Simulation summary

Within LDA, GeO8Ti3 in #160 is found to have an effective mass of electrons of 1.20 mₑ.
GaAlN2 in Pmn21 (-1.2% uniaxial strain along [100]) was studied in WC, where its effective mass of electrons equals 0.25 mₑ.
Within r²SCAN, BiO4Sb in #65 (remark: doubtful) is found to have an effective mass of electrons of 0.66 mₑ.
KLiO6Ta2 in #146 was studied in PBEsol, where its effective mass of electrons equals 0.92 mₑ.
Within r2SCAN+rVV10, BaHf2O6Pb in #123 (2.5 GPa) is found to have an effective mass of electrons of 0.80 mₑ.
AsBi3Ca2Mg4 in #8 (uniaxial strain ∥ [001]: -2.4%) was studied in SCAN, where its effective mass of electrons equals 0.07 mₑ.
Within r²SCAN, ordered GeS0.25Se1.75 in #5 (+1.5% equibiaxial strain in (010), other strain components zero) is found to have an effective mass of electrons of 0.82 mₑ.
CaO6PbTiZr in #216 was studied in PBE, where its effective mass of electrons equals 0.67 mₑ.
Within PBE, BiO6Sc3 in #146 is found to have an effective mass of electrons of 1.35 mₑ.
Cl3P in #173 was studied in LDA (remark: doubtful), where its effective mass of electrons equals 1.19 mₑ.
Cd3S5SeZn3 in #8 ((001) in-plane biaxial strain of -0.5%) was studied in PBEsol, where its effective mass of electrons equals 0.13 mₑ.
MgO6Sr2W in #87 ((001) in-plane biaxial strain of -1.2%) was studied in PBE, where its effective mass of electrons equals 1.26 mₑ.